Compound, Space group, Case, Functional, Remark, Result
ZnAl2SnN4, Pm, +2% biaxial strain in the (001) plane, PBEsol, -, mean atomic volume 12 Å³/atom
Mo8Pd, I4/mmm, -, EAM (force field), -, Hill shear modulus 112.4 GPa; Young's modulus (Voigt–Reuss–Hill average) 291.5 GPa; elastic constant C11 391.0 GPa; elastic constant C12 164.7 GPa; elastic constant C13 158.9 GPa; elastic constant C33 408.1 GPa
CrF6Pb, R-3m, -, PBEsol+SOC, -, DOS within ~0.2 eV of E_F 0.773 states/eV per atom; maximum site-projected spin moment 1.923 μ_B; largest single-atom μ_orb (magnitude) 0.122 μ_B
Co6HfSi6TaTi, Fmm2, -, TM, -, DOS within ~0.4 eV of E_F 0.526 states/eV per atom
C4H4N6S2, C2/c, at 4 GPa, rVV10, without LO-TO splitting, highest phonon wavenumber at q = 0 (without LO–TO splitting) 3186 1/cm
CrV7, I4/mmm, -, PBEsol, -, mean atomic volume 13 Å³/atom
Cd4SeSnTe4, I4/mmm, -, r²SCAN, -, formation energy -0.4 eV atom⁻¹
Rh3Ta, P6_3/mmc, in the TaCo3 lattice, WC, -, calculated band gap 0.0 eV